{"formula": "m-HfO2", "case": "Sc–Li defect pair (Sc_Hf–Li_i), charge 0, atom: Li with 5 O at 1.85 to 2.09 Å, 1 Sc at 2.36 Å and 1 Hf at 2.63 Å, part of the defect", "xc": "HSE06 ΔSCF on r2SCAN geometries", "remark": "such values missed their lab check, which had only other elements", "Li 1s XPS chemical shift vs. Li on the Hf site (q = -3) [eV]": 0.91}